PET-OMAD-S (machine-learned potential) gives the lithium gold sulfide LiAuS (#63) a bulk elastic modulus of 27 GPa.

WC predicts that CaBiSbO₄ (#8) (1 + 1 superlattice) has an onset energy of strong light absorption (abs. coeff. 10/μm) of 3.215 eV, a R at 589 nm of 19.59 %, a n(589 nm) of 2.588, a k at 589 nm of 0.003, a n(193 nm) of 2.095 and a k at 193 nm of 1.648.

DFT (LDA) predicts that ordered RbAlAs₀.₅P₀.₅ (#10) (1 + 1 superlattice) has a calculated VBM–CBM gap of 0.5 eV.

SevenNet-0 (machine-learned potential) predicts that intermetallic Ru₂NiAl (#225) has an E_form of -0.2 eV/atom.